DFT results

Formula, Symmetry, System, Theory, Remark, Result
AgNiPt4, P4/mmm, -, HSE06, doubtful: it includes the strain energy of another functional's geometry, formation energy -0.14 eV/atom
NiPtMo6, P4/mmm, "vanadium-for-Mo substitution (next to 8 Mo and 4 Ni), 1 of 24 replaced", r²SCAN, -, ΔE_sub -0.08 eV
NaHCl2, C2/m, -, rSCAN, -, calculated band-gap energy 6.10 eV
CoSr3C3N3(0001) slab, P6_3/m, 5.3 Å thick layer, GAM, doubtful: it includes the strain energy of another functional's geometry, specific surface energy 0.54 J m-2
ordered In0.5Al0.5As0.25Sb0.75, P3m1, -, PBEsol, -, c44 19.97 GPa; Poisson's ratio (Voigt–Reuss–Hill average) 0.293; Vickers hardness predicted by an empirical model 3.667 GPa; v_L (polycrystal) 4.090 km s⁻¹; polycrystalline shear wave velocity 2.212 km s⁻¹; Debye temperature (elastic) 235.8 K
Ni2PdFe2(100) slab, P4/mbm, 10.1 Å thick layer, PBEsol, -, mean distance to the closest neighbouring atom 2.415 Å; slab thickness between the outermost nuclei 8.774 Å; closest atom–atom distance 2.353 Å
BaCuSi2O6, I4/mmm, -, r2SCAN50, doubtful, calculated widest gap in the density of states around E_F 8.487 eV
PtMoHf2Si2(110) slab, Pmc2_1, 10.1 Å thick layer, HSE06, -, D(E) averaged from about 0.2 eV below to about 0.2 eV above E_F 0.416 states/eV per atom